First-principles data

Formula; Space group; System; Theory; Vacuum work function [eV]
MnIr3; Pm-3m; (111) surface, 8.7 Å film; r2SCAN+rVV10; 5.20
MnS2; -; nanosheet; PBEsol; 5.68